Calculated properties

crystal	method	remark	relative energy of substitutional S, referenced to the most stable S state there [eV]	energy of the S_Ir–V_Ir pair relative to the most stable S state there [eV]	relative energy of the S interstitial or interstitialcy, referenced to the most stable S state there [eV]
diffusion of S along the Σ9 (114)[1-10] symmetric tilt grain boundary of fcc Ir	PBEsol	the same calculation in r2SCAN missed its lab check	0.38	0.52	0.00